Simulation summary

F-terminated amorphous Al2O3 (7.2 F nm⁻²), reaction MoF6 → MoF5* + F*, 1.11 nm² of surface per supercell by r2SCAN+rVV10 (remark: one patch of a glass that a learned potential made; the slab has a lower form) -> Bader partial charge on the reacting Al atom in the transition-state structure 2.61 e, Bader partial charge on the reacting O atom in the transition-state structure -1.17 e, Bader partial charge on the reacting Mo atom in the transition-state structure 3.14 e, Bader partial charge on the reacting F atom in the transition-state structure -0.86 e